[r²SCAN] cubic Al12GaY4 [Im-3m]: volume-normalised absorption cross-section of a small spherical particle in water over 400–700 nm = 11 μm²/μm³, volume-normalised absorption cross-section of a small spherical particle in water over 700–1350 nm = 3.2 μm²/μm³
[r2SCAN+rVV10 shifted to the HSE06 gap] triclinic C16H15 [P-1]: n (λ = 589 nm, E at 36° to a) = 0.00, refractive index at 589 nm in a direction 47° from the b axis = 2.38, refractive index (589 nm, 22° from c) = 2.42
[r²SCAN] tetragonal GaMg4Sr5 [P4/mmm]: elastic constant C11 = 35.1 GPa, elastic constant C12 = 15.3 GPa, elastic constant C13 = 18.3 GPa, elastic constant C33 = 30.9 GPa, elastic constant C44 = 24.3 GPa, elastic constant C66 = 19.7 GPa
[r²SCAN] triclinic GaHgF6 [P-1]: magnetic moment at the Hg site = 0.34 μ_B